Crystal, Method, O* coverage [ML]
atomic oxygen on the W(110) surface following a 100 L O2 exposure at 350 K, kinetic Monte Carlo on the mean of r2SCAN and BEEF-vdW, 0.98